{"compound": "MeOH adsorbed on bare rutile SnO2(110)", "system": "not dissociated, surface concentration 0.78E14 cm-2", "method": "r2SCAN+rVV10", "shortest O(adsorbate)-Sn(surface) bond length [angstrom]": 2.13, "shortest hydrogen bond (O-H···O), adsorbate H to acceptor [angstrom]": 1.41, "largest change in oxygen-hydrogen bond length on adsorption [angstrom]": 0.129, "largest change in carbon-oxygen bond length on adsorption [angstrom]": 0.021, "largest change in carbon-hydrogen bond length on adsorption [angstrom]": -0.007}